DFT results

| Compound | System | Method | Result |
|---|---|---|---|
| H in place of one Si atom 3.4 Å below the Si/Ti-terminated TiSi(210) surface | axes b < c < a, H sits at the side of the vacancy, whose formation is included | rev-vdW-DF2 | height h of H above the top atoms of the bare surface -2.87 Å; H off-centering distance 1.01 Å; distance between H and the closest Ti atom 1.87 Å; Bader charge of the hydrogen atom -0.62 e; maximum host-atom displacement 0.28 Å |
| H in place of one Rh atom 3.7 Å below the Rh(100) surface | H sits at the side of the vacancy, whose formation is included | rev-vdW-DF2 | height h of H above the top atoms of the bare surface -4.45 Å; H off-centering distance 1.24 Å; distance between H and the closest Rh atom 1.83 Å; Bader charge of the hydrogen atom -0.07 e; maximum host-atom displacement 0.07 Å |
| interstitial H in the subsurface region of the Mo/Si-terminated tetragonal MoSi2(110) surface | least strongly bound atom of the H adlayer (9.3 nm⁻², 5 per cell), lowest-energy site at a depth of up to 2.15 Å, other adatoms remaining on the surface | rev-vdW-DF2 | height h of H above the top atoms of the bare surface -0.70 Å; distance between H and the closest Si atom 1.72 Å; distance between H and the closest Mo atom 1.76 Å; shortest distance from this hydrogen atom to another hydrogen atom of the layer 2.47 Å; Bader charge of the hydrogen atom -0.58 e |
| subsurface interstitial H under the Mo(100) surface | 1.3 H atoms/nm², most stable site 2.15 to 4.3 Å deep | rev-vdW-DF2 | height h of H above the top atoms of the bare surface -4.58 Å; distance between H and the closest Mo atom 1.83 Å; Bader charge of the hydrogen atom -0.48 e |